Simulation summary

HfO2 (amorphous), reaction Hf-O + NH3 → Hf-NH2 + H-O of one molecule with one Hf-O bond, at the TS geometry, for one 2.04 Å bond chosen as representative, with 6 O around the Hf under attack and 3 Hf around the leaving O, at 103° and 140° to the bond by r2SCAN+rVV10 (remark: a learned potential made the glass; other bonds change too; the attacked bond doesn't fully break) -> net Bader charge of the hafnium atom under attack 2.58 e, AIM charge on the departing oxygen atom -1.33 e, AIM charge on the nitrogen atom from the reactant molecule -1.55 e, net Bader charge on the transferring H 0.52 e